V_O–N pair near the amorphous Al$_{2}$O$_{3}$/β-Ga$_{2}$O$_{3}$(-201) heterointerface, in the amorphous Al$_{2}$O$_{3}$, 1.1 Å away from interface 1 by TASK (remark: one site in one model; shallow levels aren't counted) -> stable charge with the Fermi level at the VBM of β-Ga2O3 2 e, stable charge with the Fermi level at the CBM of β-Ga2O3 -1 e
interstitial H near the interface of amorphous SiO2 on β-Ga2O3(-201), 1.5 Å into the amorphous SiO2 from interface 2, bonded to 1 O at charge +1, bonded to 1 Ga at charge -1 by r²SCAN (remark: one site in one model; shallow levels aren't counted) -> stable charge with the Fermi level at the VBM of β-Ga2O3 1 e, stable charge with the Fermi level at the CBM of β-Ga2O3 -1 e